Computed values

Compound; Space group; Case; Method; Remark; Result
Pca2₁ Hf0.5Zr0.5O2 with 12.5% Sc on cation sites, compensated by vacancies on 3.12% of O sites; -; film orientation (111), biaxial strain 0%, alloy model: one Hf14Zr14Sc4O62 SQS, domain state: single, tensor axes: 1 = long axis, 3 = P direction from the fluorite reference; r²SCAN+rVV10; not checked against measurements; "piezoelectric constant e31 1.25 C/m²; piezoelectric constant e32 -1.40 C/m²; piezoelectric constant e15 0.13 C/m²; piezoelectric constant e24 0.88 C/m²"
elementary step CCHCHCHCO* + * → CHCHCHC* + CO* on Rh(211); -; -; rev-vdW-DF2; -; "C-C distance in the transition state (breaking bond) 1.75 Å; magnitude of the transition state's imaginary frequency (rigid slab) 382 cm-1; net Bader charge on the adsorbate in the transition state -0.56 e; zero-point correction to the forward barrier -0.04 eV"
Si2ON2 (disilicon dinitride oxide); Cmc2_1; Ir substituting for Si (IrSi); DD-RSH-CAM; -; lowest stable charge -4 e
amorphous indium gallium zinc oxide with an atomic ratio of In:Ga:Zn = 1:1:4; -; "O atom (of a hydroxyl; neighbours Zn at 1.94 Å (which has 4 O), In at 2.06 Å (3 O); H at 1.015 Å; 1.01 Å from the defect) at interstitial H (charge -1; as a hydroxyl; nearest metals Zn at 2.2 Å, Zn at 2.3 Å, In at 2.5 Å, Zn at 2.7 Å and Zn at 2.9 Å)"; r2SCAN; "not checked against measurements; a learned potential made the glass; metals trap two of the electrons, and in HSE06 such forms are almost never as stable as charge +1; includes a lasting rearrangement of the glass; without the cell's charged background, about 0.2 eV higher per unit of positive charge; with the core hole its sign may differ"; "initial-state O 1s binding-energy shift (relative to its element's mean in the defect-free film) -0.05 eV; initial-state O 1s binding-energy shift (relative to the same atom without the defect) 0.20 eV"